Calculated properties

AuBr (aurous bromide), S(Br) in a sheet, 1 in 18 by LDA (remark: doubtful: the moment doesn't fit the electron count, so bands are partly filled on this k-mesh) -> total spin magnetic moment of the cell 0.557 Bohr magnetons, largest single-site spin moment (m_max) 0.170 Bohr magnetons
GeBi2Te4 (R3m), 2D sheet, 1 layer by rev-vdW-DF2 (remark: doubtful) -> E_vac − E_VBM 4.81 eV
L12 TiZn3, (111) facet, 6.7 Å film by optB86b-vdW (remark: doubtful: it includes the strain energy of another functional's geometry) -> surface energy σ 1.71 J/m²
SiGeO4 (C2221), (110) facet, 15.0 Å film by GGA-PBE -> E_vac − E_VBM 8.29 eV
LaRh2As2 (P4/nmm), (100) facet, 6.5 Å film by GGA-PBE -> surface energy σ 1.00 J/m²
ottemannite Sn2S3 (Pnma), Bi substituting for Sn (site 1 of 2), 6.25% Bi by GGA-PBEsol -> cell parameter a 8.792 angstrom, lattice constant b 3.801 angstrom, lattice parameter c 13.76 angstrom, average distance from the impurity site to the 6 nearest atoms 2.750 angstrom, change in cell volume per atom 0.476 %
Pt3PdGe2Si2 (Pm), Ga(Ge) (site 2 of 2), 12.5% Ga by GGA-PBEsol -> DOS near E_F (about ±0.4 eV) 0.251 states/eV per atom
Ni3Sn4 (C2/m), (001) surface, 5.0 Å film by LDA -> WF 4.61 eV
Cd2STe (P3m1), (11-20) facet, 6.5 Å film by GGA-PBE -> electron affinity (EA) 3.75 eV
HgZn3S2Se2 (Pmm2) by HSE06@PBE -> calculated largest E_g near the Fermi energy 1.609 eV, calculated E_LUMO − E_HOMO 1.609 eV
4H-germanium by RPBE (remark: doubtful: the gap is so narrow that the bands may be crossed or inverted) -> calculated VBM–CBM gap 0.05 eV
NbC (columbium carbide) (F-43m), (110) facet, 6.8 Å film by GGA-PBE -> surface energy σ 1.90 J/m²; vs measured: NbC (Fm-3m): mean surface energy = 2.35 J/m²
L12 Fe3Ni (Pm-3m) by GGA-PBEsol -> ρ 8.935 g/cm³, ⟨d_NN⟩ 2.459 angstrom, cell parameter a 3.477 angstrom, average distance from Fe to its 12 nearest neighbors 2.459 angstrom, average distance from Ni to its 12 nearest neighbors 2.459 angstrom
Ba2Sr4PbSnO2 (P-4m2) by GGA-PBE (remark: doubtful: it includes the strain energy of another functional's geometry) -> formation energy per atom -1.39 eV atom⁻¹
MoReSn2S8 (Pmm2), Bi(Sn) (site 2 of 2), 1 in 4 by PET-OMat-S (machine-learned potential) (remark: doubtful: it includes the strain energy of another functional's geometry) -> substitution energy 0.67 eV
Bi2SSeTe (R3m) by LDA -> formation energy per atom -0.33 eV atom⁻¹